Computed values

HfZr2Se3TeS2 [Cm] by r2SCAN+D3(BJ) => energy of formation -1.57 eV/atom